Simulation summary

HSE06 on r2SCAN geometries predicts that a Ga atom (bonded to 4 O; 3.12 Å from the defect) at interstitial H (charge -1; as a hydroxyl; nearest metals Zn at 2.3 Å, Ga at 2.3 Å, Ga at 2.5 Å, Ga at 2.6 Å and Zn at 2.9 Å) in a-InGaZnO4 (remark: such values missed their lab check; a learned potential made the glass; it may ionize in a larger cell; metals trap two of the electrons, and in HSE06 such forms are almost never as stable as charge +1; the sign means little, as η is near 1) has a quadrupole coupling C_Q of ⁷¹Ga of 9.2 MHz. LDA on r2SCAN geometries predicts that the (0001) I2 intrinsic stacking fault in hexagonal indium nitride [P63mc, no. 186] (with 2×10²⁰ free holes per cm³) (remark: not checked against measurements) has a fault energy of 67.9 mJ/m².